Calculated properties

GGA-PBEsol gives RuTiBa2O6 (P4/mmm) (P4/mmm order with 67% unlike pairs) a theoretical band-gap energy of 0.00 eV.

GGA-PBEsol gives Al2SSe2 (Cc) a theoretical band-gap energy of 2.52 eV.

HSE predicts that B2SbAs (Cm) has a theoretical band-gap energy of 1.30 eV.

r²SCAN predicts that PtNiFe2Ge8 (Immm) (on the lattice of Fe2CoNiGe8) has a theoretical band-gap energy of 0.00 eV.

GGA-PBEsol predicts that Zn2Au3AgMg2Ba2 (C2) has a theoretical band-gap energy of 0.00 eV.

PBE0-1/3 predicts that CuBa2LiSb2 (P-6m2) has a theoretical band-gap energy of 1.89 eV.

BEEF-vdW gives Cd2Pb2SSe3 (Cm) (at 4.5 GPa) a theoretical band-gap energy of 0.49 eV.

HSEsol gives SnBa5 (P4/mmm) (on the lattice of Ba5Ga) a theoretical band-gap energy of 0.00 eV.